Computed values

CrH₂Cl₆ [C2/c]
functional: r2SCAN+U+rVV10
field gradient Vzz (Cr): -5.26 ×10²¹ V/m²
field gradient's asymmetry (Cr): 0.34
quadrupole coupling size (Cr): 19.1 MHz
highest NQR line (Cr): 9.73 MHz
field gradient Vzz (H): 2.22 ×10²¹ V/m²
field gradient's asymmetry (H): 0.02